WC gives monoclinic TaNb2V2 intermetallic (Cm) a density of states within about 0.4 eV of the Fermi energy of 1.493 states/eV per atom.
DFT-HSE06 predicts that TiNb5Al2C4 (P3m1) has a density of states within about 0.4 eV of the Fermi energy of 0.250 states/eV per atom.